First-principles data

Q: What does r²SCAN give for Y2PdPt3Si4 (space group P-4m2)?
A: The width of hyperbolic range is 0.00 eV and the mean interband ε2 from 800 to 2500 nm is 27.

Q: What does r²SCAN give for KSrPd4 (space group F-43m)?
A: The interband ε2 (0.5 eV) is 14, the interband ε2 (0.75 eV) is 10, the interband ε2 (1 eV) is 17, the interband ε2 (1.25 eV) is 22, the interband ε2 (1.5 eV) is 28 and the interband ε2 (2 eV) is 14.

Q: What does r²SCAN give for Co4BP3 (space group Pm)?
A: The resistivity times mean free path along worst axis is 40.5 ×10⁻¹⁶ Ω m².

Task: estimate the r²SCAN+rVV10 result for Sr2GaBi5 (space group I4mm).
Answer: plasma frequency 5.34 eV, rms Fermi velocity 7.88 ×10⁵ m/s, resistivity times mean free path 14.9 ×10⁻¹⁶ Ω m², lowest plasma frequency 4.29 eV, highest plasma frequency 5.79 eV and resistivity times mean free path along best axis 12.8 ×10⁻¹⁶ Ω m²